Computed values

## alpha-quartz O$_{2}$Si, vacancy–vacancy complex (v$_{\mathrm{O}}$–v$_{\mathrm{O}}$), charge state 0
r²SCAN results
remark: the vacancy's electrons may be shared out unevenly
mean Bader charge on 2 O atoms at 3.5 Å from the defect centre: -1.62 e
Bader effective charge of an individual O atom at a distance of 3.7 Å from the defect center: -1.62 e
Bader effective charge of an individual Si atom at a distance of 3.7 Å from the defect center: 3.23 e
Bader effective charge of an individual O atom at a distance of 4.3 Å from the defect center: -1.62 e
Bader effective charge of an individual Si atom at a distance of 4.7 Å from the defect center: 3.23 e
Bader effective charge of an individual Si atom at a distance of 4.8 Å from the defect center: 3.23 e